Computed values

- cubic elemental silver (Ag) [Fm-3m], fluorine interstitial migration, P_F2 = 1 bar, hypothetical dilute solution with compound formation suppressed: PBEsol + harmonic transition-state theory on rescaled r2SCAN geometries and vibrations (remark: not checked against measurements; beyond the dilute limit, so only a formal value) log10 permeability in atoms/(m·s) at 100 °C 22.1, log10 permeability in atoms/(m·s) at 400 °C 20.4, log10 permeability in atoms/(m·s) at 800 °C 19.7